DFT results

HfPtZn in Cmcm
functional: GGA-PBEsol
electron-phonon resistivity at 300 K: 32.8 micro-ohm cm

Ti$_{2}$SiC in P4/mmm, uniaxial strain ε = +0.5% along [100]
functional: r²SCAN
remark: doubtful
lowest Γ-point phonon frequency excluding acoustic modes (imaginary reported as negative): -83.68 cm⁻¹

tetragonal Ga2InZr in I-4m2, on the lattice of ZrInAl2
functional: HSE
calculated energy band gap: 0.00 eV

Ti$_{3}$Au$_{2}$NiGaAl$_{2}$ in Amm2
functional: r²SCAN+rVV10
E$_{form}$: -0.54 eV per atom

CoSi in Pnma
functional: r²SCAN
cell parameter a: 5.250 Å
lattice parameter b: 2.892 Å
c lattice constant: 5.981 Å
calculated density: 6.366 g/cm³
average nearest-neighbor distance: 2.265 Å
shortest Co–neighbor distance in the first coordination shell: 2.265 Å
observed: CoSi (P213): density = 6.57 g/cm³

TiRh$_{2}$Pd in P4/mmm
functional: GGA-PBEsol
second-order elastic constant C$_{13}$: 186.5 GPa
second-order elastic constant C$_{33}$: 359.2 GPa
second-order elastic constant C$_{44}$: 168.3 GPa
ħω_p (directional average): 5.389 eV
free-carrier plasma energy in the ab plane: 5.515 eV
free-carrier plasma energy in the c direction: 5.127 eV

chalcopyrite MgSiAs$_{2}$ in I$\bar{4}$2d, under an applied pressure of 1 GPa
functional: r²SCAN
remark: without LO-TO splitting
highest-frequency Γ mode without LO–TO splitting: 399 cm⁻¹

Nb4VRu in P4/mmm
functional: GGA-PBEsol
volume per atom: 16.1 Å³ per atom

NaSbTi$_{2}$O$_{6}$ in C2/m
functional: GGA-PBEsol
lowest Γ-point phonon frequency excluding acoustic modes (imaginary reported as negative): -93.70 cm⁻¹
average electronic part of the relative permittivity: 5.330
direction-averaged n(0): 2.309

InGa$_{5}$Te$_{3}$Se$_{3}$ in Cm, uniaxial strain ε = -2% along [010]
functional: rVV10
strain energy per atom: 2.154 meV atom⁻¹
uniaxial stress (tension positive): -1.198 GPa

Rb4ZnSb2 in R-3m
functional: GGA-PBEsol
lowest Γ-point phonon frequency excluding acoustic modes (imaginary reported as negative): 22.79 cm⁻¹

CdZn3SeTeS2 in Pmm2
functional: GGA-PBEsol
K$_{0}$: 63 GPa

RuCuP in F$\bar{4}$3m, lattice parameters set to RuPdP values
functional: r²SCAN
remark: without LO-TO splitting
highest-frequency Γ mode without LO–TO splitting: 313 cm⁻¹

ordered Ga$_{0.5}$Al$_{0.5}$Sb in R3m, +1.2% (0001) biaxial strain
functional: GGA-PBEsol
strain energy per atom: 2.552 meV atom⁻¹
mean in-plane stress (negative in compression): 1.337 GPa

K$_{2}$LuAlO$_{4}$ in P2/m
functional: GGA-PBEsol
conduction-band effective mass: 0.38 m₀

Mg2SSe in P-4m2
functional: PET-OMAD-S (machine-learned potential)
E$_{form}$: -0.96 eV per atom

InAl$_{3}$N$_{3}$As in R3m, +1.5% (0001) biaxial strain
functional: HSE12s+SOC
remark: doubtful
strain energy per atom: 5.630 meV atom⁻¹

Cd$_{4}$Zn$_{3}$S$_{5}$Te$_{2}$ in R3m, +1% (0001) biaxial strain
functional: Stillinger-Weber (force field)
remark: without LO-TO splitting
highest-frequency Γ mode without LO–TO splitting: 426 cm⁻¹

Mg$_{2}$Pd$_{3}$Zn in P4/mmm
functional: optB88-vdW
volume per atom: 15.4 Å³ per atom

Ca$_{2}$SbI in R$\bar{3}$m
functional: GGA-PBEsol
lowest Γ-point phonon frequency excluding acoustic modes (imaginary reported as negative): 51.97 cm⁻¹
average electronic part of the relative permittivity: 7.254
mean linear expansion coefficient α at 300 K: 23.15 ×10⁻⁶ K⁻¹
linear thermal expansion coefficient perpendicular to the c axis at 300 K: 19.74 ×10⁻⁶ K⁻¹
linear expansion coefficient α$_{∥c}$ at 300 K: 29.98 ×10⁻⁶ K⁻¹
Grüneisen constant γ at 300 K: 1.590

NaLa2TaS6 in R3
functional: MACE-MPA-0+D3(BJ) (machine-learned potential)
modulus of rigidity (Hill average): 13.66 GPa
aggregate Young's modulus Y (VRH): 36.96 GPa
second-order elastic constant C$_{11}$: 72.10 GPa
second-order elastic constant C$_{12}$: 47.23 GPa
second-order elastic constant C$_{13}$: 29.47 GPa
second-order elastic constant C$_{33}$: 44.00 GPa

ScHfRuCo in F-43m
functional: HISS+SOC
calculated energy band gap: 0.00 eV

AcScF$_{6}$ in R$\bar{3}$m, under an applied pressure of 8 GPa
functional: GGA-PBEsol
volume per atom: 12.6 Å³ per atom

YScAl$_{4}$ in F$\bar{4}$3m
functional: HSE
volume per atom: 19.2 Å³ per atom